bare siloxane-terminated α-quartz SiO2(0001), reaction ZrCp(NMe2)3 → Zr(C5H5)(NMe2)2* + NMe2* (dissociative adsorption), simulation cell of area 1.44 nm² | RPBE//r²SCAN+rVV10 (remark: not checked against measurements) | E_ads before reaction (negative = bound): 0.44 eV